We ran HSE06 hybrid DFT on a Pb substitutional on Ga (PbGa) in ZnInGaO4 (IGZO) (R3m) (ordered model, charge +1) (remark: its small supercell probably lowers the symmetry) and found that its smallest eigenvalue of the on-site force-constant matrix of Pb is 26.1 eV/Å², its on-site IFC of Pb (intermediate axis) is 26.1 eV/Å² and its on-site spring constant k_max of lead in the direction of greatest stiffness is 31.0 eV/Å².